Calculated properties

According to GGA-PBE, BaSrRu2O6 (space group Amm2) (-1.2% biaxial strain in the (001) plane) has a density of states within about 0.2 eV of the Fermi level of 0.651 states/eV per atom.
At the LAK level, NiRu2Co (space group P-6m2) (on the lattice of MoRu2Co) shows a density of states within about 0.2 eV of the Fermi level of 0.842 states/eV per atom, a mean Fermi velocity of 3.726 10⁵ m/s, a spin polarisation near the Fermi level of -21.68 % and a largest spin moment on one atom of 2.141 μB.
According to PBE+D3(BJ), TaWSe4 (space group P-6m2, No. 187) (uniaxial strain ε = +2% along [11-20]) has a density of states within about 0.2 eV of the Fermi level of 0.433 states/eV per atom, an energy relative to the unstrained cell of 3.835 meV/atom and a uniaxial stress, positive in tension of 3.012 GPa.
According to DFT-LDA, PbZn2PSb (space group P4mm, No. 99) (at 3 GPa) has a density of states within about 0.2 eV of the Fermi level of 0.381 states/eV per atom.
According to r²SCAN, strontium zirconium selenide (SrZrSe3) (space group P6_3/mmc, No. 194) (at 2 GPa) (remark: doubtful) has a density of states within about 0.2 eV of the Fermi level of 0.139 states/eV per atom.
According to revPBE, Fe5Pt3Ni2 (space group P4/mmm, No. 123) (biaxially strained by -1.5% in the (100) plane) has a density of states within about 0.2 eV of the Fermi level of 0.713 states/eV per atom, a spin polarisation near the Fermi level of -52.99 % and a largest spin moment on one atom of 2.874 μB.
At the PBE+D3(BJ) level, vanadium(IV) sulfide (VS2) (space group P-3m1, No. 164) shows a density of states within about 0.2 eV of the Fermi level of 0.684 states/eV per atom and a mean Fermi velocity of 3.406 10⁵ m/s.
At the LAK level, AlBAs2 (space group C2/m, No. 12) shows a density of states within about 0.2 eV of the Fermi level of 0.033 states/eV per atom.